Computed values

[ωB97M-V/SMD//B3LYP-D4] first intermediate in the aqueous cleavage of the B-N bond of B(OH)2-NHBH2 (a cluster model of boron nitride) by H3PO4, 3 further explicit waters, etchant at 1 mol/L, associative path; at this point: adduct: Wiberg bond index of the B–N bond to the leaving group = 0.77, net atomic charge of the boron centre from intrinsic atomic orbitals = 0.85 e, intrinsic atomic orbital (IAO) charge of the departing nitrogen = -0.82 e
[ωB97M-V/SMD//B3LYP-D4] second saddle point along the reaction path for B–N bond rupture by HF in water-solvated B(OH)2-NHSiH3 (cluster model for SiBN), 3 further explicit waters, etchant at 1 mol/L, associative path; at this point: 2 H transfers: Wiberg bond index of the B–N bond to the leaving group = 0.77, net atomic charge of the boron centre from intrinsic atomic orbitals = 0.90 e, intrinsic atomic orbital (IAO) charge of the departing nitrogen = -1.01 e
[ωB97M-V/SMD//B3LYP-D4] second transition state in the aqueous cleavage of the B-N bond of B(OH)2-NHB(NH2)2 (a cluster model of boron nitride) by water, 3 further explicit waters, in pure water, associative path; at this point: 3 H transfers: Wiberg bond index of the B–N bond to the leaving group = 0.73, net atomic charge of the boron centre from intrinsic atomic orbitals = 0.85 e, intrinsic atomic orbital (IAO) charge of the departing nitrogen = -0.86 e
[ωB97M-V/SMD//B3LYP-D4] first transition state in the aqueous cleavage of the B-N bond of B(OH)2-NHBH2 (a cluster model of boron nitride) by H3PO4, 3 further explicit waters, etchant at 1 mol/L, associative path; at this point: B-O forms: Wiberg bond index of the B–N bond to the leaving group = 0.84, net atomic charge of the boron centre from intrinsic atomic orbitals = 0.87 e, intrinsic atomic orbital (IAO) charge of the departing nitrogen = -0.80 e, B-O Wiberg bond order (forming bond) = 0.37
[ωB97M-V/SMD//B3LYP-D4] second intermediate in the aqueous cleavage of the B-N bond of B(OH)2-NHBH2 (a cluster model of boron nitride) by HF, 3 further explicit waters, etchant at 1 mol/L, associative path; at this point: adduct: Wiberg bond index of the B–N bond to the leaving group = 0.43, net atomic charge of the boron centre from intrinsic atomic orbitals = 0.96 e, intrinsic atomic orbital (IAO) charge of the departing nitrogen = -0.77 e, B-F Wiberg bond order (new bond) = 0.73
[ωB97M-V/SMD//B3LYP-D4] first transition state in the aqueous cleavage of the B-N bond of B(OH)2-NHB(NH2)2 (a cluster model of boron nitride) by H3PO4, 3 further explicit waters, etchant at 1 mol/L, associative path; at this point: B-O forms: Wiberg bond index of the B–N bond to the leaving group = 0.88, net atomic charge of the boron centre from intrinsic atomic orbitals = 0.85 e, intrinsic atomic orbital (IAO) charge of the departing nitrogen = -0.85 e, B-O Wiberg bond order (forming bond) = 0.34
[ωB97M-V/SMD//B3LYP-D4] intermediate in the aqueous cleavage of the B-N bond of B(OH)2-NHBH2 (a cluster model of boron nitride) by OH⁻, 3 further explicit waters, etchant at 1 mol/L, associative path; at this point: adduct: Wiberg bond index of the B–N bond to the leaving group = 0.76, net atomic charge of the boron centre from intrinsic atomic orbitals = 0.85 e, intrinsic atomic orbital (IAO) charge of the departing nitrogen = -0.80 e
[ωB97M-V/SMD//B3LYP-D4] first transition state (TS1) for OH⁻ attack on B(OH)2-NHSiH3 (a cluster representing SiBN) leading to B–N bond rupture in water, 3 further explicit waters, etchant at 1 mol/L, associative path; at this point: B-O forms and H transfer: Wiberg bond index of the B–N bond to the leaving group = 0.91, net atomic charge of the boron centre from intrinsic atomic orbitals = 0.85 e, intrinsic atomic orbital (IAO) charge of the departing nitrogen = -1.05 e, B-O Wiberg bond order (forming bond) = 0.34
[ωB97M-V/SMD//B3LYP-D4] second intermediate in the aqueous cleavage of the B-N bond of B(OH)2-NHSiH3 (a cluster model of SiBN) by F⁻, 3 further explicit waters, etchant at 1 mol/L, associative path; at this point: adduct: Wiberg bond index of the B–N bond to the leaving group = 0.58, net atomic charge of the boron centre from intrinsic atomic orbitals = 0.92 e, intrinsic atomic orbital (IAO) charge of the departing nitrogen = -0.90 e, B-F Wiberg bond order (new bond) = 0.69
[ωB97M-V/SMD//B3LYP-D4] third transition state in the aqueous cleavage of the B-N bond of B(NH2)(OH)-NHB(NH2)2 (a cluster model of boron nitride) by acid hydrolysis with H3O⁺, 3 further explicit waters, etchant at 1 mol/L, associative path; at this point: 3 H transfers: Wiberg bond index of the B–N bond to the leaving group = 0.81, net atomic charge of the boron centre from intrinsic atomic orbitals = 0.84 e, intrinsic atomic orbital (IAO) charge of the departing nitrogen = -0.87 e
[ωB97M-V/SMD//B3LYP-D4] third transition state in the aqueous cleavage of the B-N bond of B(OH)2-NHB(NH2)2 (a cluster model of boron nitride) by F⁻, 3 further explicit waters, etchant at 1 mol/L, associative path; at this point: H transfer: Wiberg bond index of the B–N bond to the leaving group = 0.52, net atomic charge of the boron centre from intrinsic atomic orbitals = 0.92 e, intrinsic atomic orbital (IAO) charge of the departing nitrogen = -0.74 e
[ωB97M-V/SMD//B3LYP-D4] 2nd intermediate in B-N cleavage with OH⁻(aq) as the etching species and the B(OH)2-NHSiH3 cluster standing in for SiBN, 3 further explicit waters, etchant at 1 mol/L, associative path; at this point: adduct: Wiberg bond index of the B–N bond to the leaving group = 0.51, net atomic charge of the boron centre from intrinsic atomic orbitals = 0.86 e, intrinsic atomic orbital (IAO) charge of the departing nitrogen = -0.89 e
[ωB97M-V/SMD//B3LYP-D4] TS2 for B–N cleavage in B(OH)2-NHSiH3 (SiBN cluster model) by HF + H3O⁺ in water, 3 further explicit waters, etchant at 1 mol/L, its parts already together, associative path; at this point: B-N breaks: Wiberg bond index of the B–N bond to the leaving group = 0.16, net atomic charge of the boron centre from intrinsic atomic orbitals = 1.02 e, intrinsic atomic orbital (IAO) charge of the departing nitrogen = -0.97 e
[ωB97M-V/SMD//B3LYP-D4] first intermediate species in the mechanism by which OH⁻ splits the B–N linkage of B(OH)2–NHSiH3 (a molecular cluster model of SiBN) in water, 3 further explicit waters, etchant at 1 mol/L, associative path; at this point: adduct: Wiberg bond index of the B–N bond to the leaving group = 0.78, net atomic charge of the boron centre from intrinsic atomic orbitals = 0.83 e, intrinsic atomic orbital (IAO) charge of the departing nitrogen = -1.04 e
[ωB97M-V/SMD//B3LYP-D4] the first intermediate in the aqueous cleavage of the B-N bond of B(OH)2-NHB(NH2)2 (a cluster model of boron nitride) by HF with H3O⁺, 3 further explicit waters, etchant at 1 mol/L, its parts already together, associative path; at this point: adduct: Wiberg bond index of the B–N bond to the leaving group = 0.81, net atomic charge of the boron centre from intrinsic atomic orbitals = 0.92 e, intrinsic atomic orbital (IAO) charge of the departing nitrogen = -0.86 e, B-F Wiberg bond order (new bond) = 0.70
[ωB97M-V/SMD//B3LYP-D4] B(OH)2–NHB(NH2)2 in aqueous solution, bond at the dash intact, prior to any attack: Wiberg bond index of the B–N bond to the leaving group = 1.03, net atomic charge of the boron centre from intrinsic atomic orbitals = 0.92 e, intrinsic atomic orbital (IAO) charge of the departing nitrogen = -0.88 e, HOMO energy = -9.137 eV, LUMO level (possibly a diffuse orbital) = 0.571 eV
[ωB97M-V/SMD//B3LYP-D4] third transition state in the aqueous cleavage of the B-N bond of B(OH)2-NHBH2 (a cluster model of boron nitride) by HF, 3 further explicit waters, etchant at 1 mol/L, associative path; at this point: B-N breaks: Wiberg bond index of the B–N bond to the leaving group = 0.34, net atomic charge of the boron centre from intrinsic atomic orbitals = 0.98 e, intrinsic atomic orbital (IAO) charge of the departing nitrogen = -0.78 e
[ωB97M-V/SMD//B3LYP-D4] the fourth transition state in the aqueous cleavage of the B-N bond of B(OH)2-NHSiH3 (a cluster model of SiBN) by F⁻, 3 further explicit waters, etchant at 1 mol/L, associative path; at this point: B-N breaks: Wiberg bond index of the B–N bond to the leaving group = 0.27, net atomic charge of the boron centre from intrinsic atomic orbitals = 0.91 e, intrinsic atomic orbital (IAO) charge of the departing nitrogen = -0.93 e
[ωB97M-V/SMD//B3LYP-D4] first intermediate in the aqueous cleavage of the B-N bond of B(NH2)(OH)-NHB(NH2)2 (a cluster model of boron nitride) by HF2⁻, 3 further explicit waters, etchant at 1 mol/L, associative path; at this point: adduct: Wiberg bond index of the B–N bond to the leaving group = 0.85, net atomic charge of the boron centre from intrinsic atomic orbitals = 0.89 e, intrinsic atomic orbital (IAO) charge of the departing nitrogen = -0.87 e, B-F Wiberg bond order (new bond) = 0.69
[ωB97M-V/SMD//B3LYP-D4] the first intermediate in the aqueous cleavage of the B-N bond of B(OH)2-NHB(NH2)2 (a cluster model of boron nitride) by acid hydrolysis with H3O⁺, 3 further explicit waters, etchant at 1 mol/L, associative path; at this point: adduct: Wiberg bond index of the B–N bond to the leaving group = 0.60, net atomic charge of the boron centre from intrinsic atomic orbitals = 0.90 e, intrinsic atomic orbital (IAO) charge of the departing nitrogen = -0.72 e